Ta7Mo (C2/m)
functional: PBEsol
electronic DOS in a window of about ±0.2 eV centered on the Fermi energy: 1.097 states/eV per atom

Nb2VNi (Ama2), +0.8% uniaxial strain along [010]
functional: PBEsol
electronic DOS in a window of about ±0.2 eV centered on the Fermi energy: 1.349 states/eV per atom
E(ε) − E(0): 0.645 meV atom⁻¹
stress along the uniaxial loading direction (positive for tension): 1.639 GPa

trigonal Nb3Hf2N4 (P-3m1, No. 164), fixed Hf2Zr3N4 cell
functional: PBEsol
electronic DOS in a window of about ±0.2 eV centered on the Fermi energy: 0.373 states/eV per atom

orthorhombic CuMg4O5 (Immm, No. 71)
functional: PBEsol
remark: doubtful: the average over energy may be far from the value at the Fermi level itself, and can even change the other way
electronic DOS in a window of about ±0.2 eV centered on the Fermi energy: 0.323 states/eV per atom

hexagonal Al3Pt2 (P6_3/mmc, No. 194)
functional: WC
electronic DOS in a window of about ±0.2 eV centered on the Fermi energy: 0.415 states/eV per atom

trigonal Bi2PrZn3 (P-3m1, No. 164)
functional: PBEsol
electronic DOS in a window of about ±0.2 eV centered on the Fermi energy: 1.558 states/eV per atom
spin polarization near EF: 78.64 %
maximum local spin moment: 2.114 μ_B

Sc2CuO4 (I4/mmm)
functional: HSE06
electronic DOS in a window of about ±0.2 eV centered on the Fermi energy: 0.073 states/eV per atom

La2TiAlSe6 (Fm-3m)
functional: PBEsol
electronic DOS in a window of about ±0.2 eV centered on the Fermi energy: 0.577 states/eV per atom

trigonal Ni4Co5Rh (P3m1, No. 156), biaxial ε∥ = -2.25%, (0001) plane
functional: r2SCAN
electronic DOS in a window of about ±0.2 eV centered on the Fermi energy: 0.784 states/eV per atom
spin polarization near EF: -62.59 %
maximum local spin moment: 1.947 μ_B

orthorhombic CuSrSe2 (Cmcm, No. 63), biaxial ε∥ = +2.4%, (001) plane
functional: HSE06
electronic DOS in a window of about ±0.2 eV centered on the Fermi energy: 0.088 states/eV per atom

CoAu2Al2 (I4/mmm)
functional: v2-sregTM
electronic DOS in a window of about ±0.2 eV centered on the Fermi energy: 0.486 states/eV per atom
spin polarization near EF: -26.94 %
maximum local spin moment: 1.840 μ_B

Ca2Pt2Hg (Immm)
functional: LDA
electronic DOS in a window of about ±0.2 eV centered on the Fermi energy: 0.427 states/eV per atom

hexagonal Cu4PdSr (P-6m2, No. 187), biaxial ε∥ = +1.5%, (0001) plane
functional: PBEsol
remark: doubtful: the k-mesh, or the interpolation on it, may be too coarse
electronic DOS in a window of about ±0.2 eV centered on the Fermi energy: 0.297 states/eV per atom

Ta2Nb5 (I4/mmm), +2% biaxial strain in the (001) plane, other dimensions held
functional: r2SCAN
electronic DOS in a window of about ±0.2 eV centered on the Fermi energy: 1.447 states/eV per atom
E(ε) − E(0): 16.84 meV atom⁻¹
average of the two in-plane principal stresses (tension taken as positive): 7.535 GPa

tetragonal Au2PBi (I-42d, No. 122), fixed In2PBi cell
functional: r2SCAN
electronic DOS in a window of about ±0.2 eV centered on the Fermi energy: 0.810 states/eV per atom

Pb2Si2CGe3 (Cmm2)
functional: SCAN
electronic DOS in a window of about ±0.2 eV centered on the Fermi energy: 0.342 states/eV per atom

cubic Ni3ZnS4 (P-43m, No. 215)
functional: TASK
electronic DOS in a window of about ±0.2 eV centered on the Fermi energy: 0.782 states/eV per atom

TiSnS2Se2 (Cm), -2.4% uniaxial strain along [010]
functional: rev-vdW-DF2
electronic DOS in a window of about ±0.2 eV centered on the Fermi energy: 0.194 states/eV per atom

trigonal In4CuCo3 (P3m1, No. 156)
functional: rVV10
electronic DOS in a window of about ±0.2 eV centered on the Fermi energy: 1.002 states/eV per atom
spin polarization near EF: -62.60 %
maximum local spin moment: 1.774 μ_B

monoclinic NbRb2Br2I4 (C2/m, No. 12), uniaxial [100] strain of +0.5%
functional: vdW-DF-cx
electronic DOS in a window of about ±0.2 eV centered on the Fermi energy: 0.986 states/eV per atom

hexagonal Al3Ir2RuSc3 (P-62m, No. 189), uniaxial [0001] strain of -2.4%
functional: r2SCAN
electronic DOS in a window of about ±0.2 eV centered on the Fermi energy: 0.745 states/eV per atom
E(ε) − E(0): 3.379 meV atom⁻¹
stress along the uniaxial loading direction (positive for tension): -2.760 GPa

rhombohedral ZnP2 (R3m, No. 160), biaxial ε∥ = -1%, (11-20) plane
functional: LDA
electronic DOS in a window of about ±0.2 eV centered on the Fermi energy: 0.317 states/eV per atom
mean Fermi speed: 9.505 10⁵ m/s
E(ε) − E(0): 1.758 meV atom⁻¹
average of the two in-plane principal stresses (tension taken as positive): -1.912 GPa

orthorhombic PtNb2Zr (Ama2, No. 40)
functional: SCAN
electronic DOS in a window of about ±0.2 eV centered on the Fermi energy: 0.579 states/eV per atom

tetragonal MgCr4 (I4/m, No. 87)
functional: OFR2
electronic DOS in a window of about ±0.2 eV centered on the Fermi energy: 0.831 states/eV per atom

trigonal Co2Cr4CAs (P-3m1, No. 164), fixed Cr4Zn2CAs cell
functional: PBEsol
electronic DOS in a window of about ±0.2 eV centered on the Fermi energy: 1.212 states/eV per atom
spin polarization near EF: -0.63 %
isotropic shear modulus μ (Hill approximation): 58.23 GPa
polycrystalline Young's modulus (Hill): 151.6 GPa
elastic stiffness constant C11: 198.4 GPa
elastic stiffness constant C12: 99.93 GPa

monoclinic BiAg3Se4 (C2/m, No. 12)
functional: PBEsol
electronic DOS in a window of about ±0.2 eV centered on the Fermi energy: 0.385 states/eV per atom

hexagonal ZnAuPt2Ba4 (P-6m2, No. 187), biaxial ε∥ = +2.4%, (11-20) plane
functional: r2SCAN+SOC
electronic DOS in a window of about ±0.2 eV centered on the Fermi energy: 0.709 states/eV per atom

rhombohedral Lu2TeS (R3m, No. 160)
functional: HSE06
electronic DOS in a window of about ±0.2 eV centered on the Fermi energy: 0.139 states/eV per atom
isotropic shear modulus μ (Hill approximation): 52.67 GPa
polycrystalline Young's modulus (Hill): 130.9 GPa
energy difference ΔE with respect to the R-3m phase: -44.05 meV atom⁻¹
polycrystalline Poisson's ratio ν (Hill average): 0.243
speed of sound (longitudinal, polycrystalline): 4.117 km/s

TiFe4Zn (F-43m), +1.6% biaxial strain in the (110) plane
functional: PBEsol
remark: doubtful
electronic DOS in a window of about ±0.2 eV centered on the Fermi energy: 0.635 states/eV per atom
spin polarization near EF: 8.73 %
maximum local spin moment: 1.630 μ_B
E(ε) − E(0): 6.259 meV atom⁻¹
average of the two in-plane principal stresses (tension taken as positive): 5.569 GPa

cubic TaAs (Fm-3m, No. 225)
functional: optB88-vdW
electronic DOS in a window of about ±0.2 eV centered on the Fermi energy: 0.823 states/eV per atom
mean Fermi speed: 6.058 10⁵ m/s
isotropic shear modulus μ (Hill approximation): 46.63 GPa
polycrystalline Young's modulus (Hill): 126.8 GPa
elastic stiffness constant C11: 348.6 GPa
elastic stiffness constant C12: 51.55 GPa

WCo2 (Fd-3m), spins alternating (001) planes
functional: PBEsol
electronic DOS in a window of about ±0.2 eV centered on the Fermi energy: 1.648 states/eV per atom
maximum local spin moment: 0.001 μ_B
energy relative to the ferromagnetically initialized state: -0.01 meV per Co atom

Pt2Si3 (P63/mmc), -0.5% uniaxial strain along [11-20]
functional: OFR2
electronic DOS in a window of about ±0.2 eV centered on the Fermi energy: 0.285 states/eV per atom